First-principles data

DFT (PBEsol) predicts that Cu substituting for Si (next to 1 Ni, 5 Pt and 2 Si) in Pt3NiSi4 (P21/m) (6.25% Cu) has an electronic DOS in a window of about ±0.4 eV centered on the Fermi energy of 0.242 states/eV per atom.
PBE+D3 gives the (111) surface of Li2O (Fm-3m) (10.7 Å film) an ionization energy of 4.11 eV.
DFT (PBE) gives vanadium substituting for tungsten in tetragonal WSi2 (No. 139) (+2% biaxial strain in the (001) plane, 1/9 doping) an electronic DOS in a window of about ±0.4 eV centered on the Fermi energy of 0.185 states/eV per atom.
DFT (LDA) predicts that ordered Sn0.5Si0.5 (No. 51) has a computed energy gap of 0.00 eV.